DFT results

r2SCAN+rVV10 run on shorted FeCAP made of (001)-oriented Pca21 Hf0.5Zr0.5O2 and Mo(110) electrodes, 8 cation planes thick, ordered alloy, bcc Mo strained to fit the film, abrupt single-domain model, polarization counted from cubic fluorite, with Ta in place of all the outermost cations and 1/2 O added for each outermost cation at its top interface, polarized away from the top interface, at the interface that the polarization points away from (remark: not checked against measurements; the film reconstructed here) finished: areal density of O(film)–Mo(electrode) contacts = 21.5 per nm², minimum d(O–Mo) across the interface (film O, electrode Mo) = 2.04 angstrom, avg. contact length, film O to electrode Mo = 2.18 angstrom, areal density of Ta(film)–Mo(electrode) contacts = 22.7 per nm², minimum d(Ta–Mo) across the interface (film Ta, electrode Mo) = 2.65 angstrom, avg. contact length, film Ta to electrode Mo = 3.27 angstrom